Computed values

Q: What does r2SCAN+rVV10 give for Ti_Co in Heusler FeCo2Ge (Fm-3m) (1 in 16) (remark: doubtful: it includes the strain energy of another functional's geometry)?
A: The substitution energy E_sub is 0.3 eV.

Task: estimate the TPSS result for C_N (site 3 of 3) in ordered Sc0.6Al0.4N (R-3m) (1 in 20) (remark: doubtful: it includes the strain energy of another functional's geometry).
Answer: substitution energy E_sub 3.8 eV

Q: What does PBEsol give for Mn_Ti (8-fold site) in Ti4WRu3 (P4/mmm) (1 in 16)?
A: The substitution energy E_sub is 2.0 eV.

Q: What does r2SCAN+D3(BJ) give for Ti_Y in Y4SiSb2 (I-42d) (1 in 16) (remark: doubtful: it includes the strain energy of another functional's geometry)?
A: The substitution energy E_sub is 1.2 eV.

Q: What does HSE06+D3(BJ) give for Sb_Te (site 1 of 3) in ordered Ga0.5Al0.5Te0.375Se0.625 (P3m1) (1 in 9) (remark: doubtful: it includes the strain energy of another functional's geometry)?
A: The substitution energy E_sub is 1.6 eV.

Task: estimate the MACE-MPA-0 (machine-learned potential) result for Fe substituting for Pt in orthorhombic PtSi (Pnma) (1 in 16).
Answer: substitution energy E_sub 0.5 eV

Q: What does rVV10 give for Na_Pt in sudovikovite (platinum diselenide) (1 in 18)?
A: The substitution energy E_sub is 0.5 eV.

Task: estimate the SCAN result for Ti_Hf in hafnium trisulfide (HfS3) (P21/m) (1 in 8) (remark: doubtful: it includes the strain energy of another functional's geometry).
Answer: substitution energy E_sub 1.0 eV

Task: estimate the MS-B86bl result for Ta_Ti in L12 TiPt3 (Pm-3m) (1 in 8) (remark: doubtful: it includes the strain energy of another functional's geometry).
Answer: substitution energy E_sub 1.2 eV

Q: What does HSE06+D3(BJ) give for Bi_Ga in hexagonal gallium(II) telluride (1 in 16)?
A: The substitution energy E_sub is 1.8 eV.

Q: What does r²SCAN give for As_Si in pyrite-type SiN2 (1 in 8) (remark: doubtful)?
A: The substitution energy E_sub is 6.1 eV.

Q: What does SCAN+rVV10 give for Ag_Cu in SrCu4Sn (F-43m) (1 in 16) (remark: doubtful: it includes the strain energy of another functional's geometry)?
A: The substitution energy E_sub is 0.0 eV.

Task: estimate the PET-OMat-S (machine-learned potential) result for In_Zn (site 1 of 2) in ordered Cd0.25Zn0.75S (P-4m2) (1 in 12).
Answer: substitution energy E_sub 1.1 eV

Q: What does r2SCAN+D3(BJ)-ATM+SOC give for In_Hg (site 3 of 4) in Hg4Zn3Se2Te5 (Cm) (1 in 12) (remark: doubtful: it includes the strain energy of another functional's geometry)?
A: The substitution energy E_sub is 0.0 eV.

Q: What does MS2 give for As_Sb (site 1 of 2) in Sc8BiSb5 (I-4) (1 in 10) (remark: doubtful: it includes the strain energy of another functional's geometry)?
A: The substitution energy E_sub is -0.5 eV.

Q: What does PET-MAD-S 1.6 (machine-learned potential) give for Ba_Sr (9-fold site) in Sr5MgZn2 (Fmmm) (1 in 20)?
A: The substitution energy E_sub is 0.0 eV.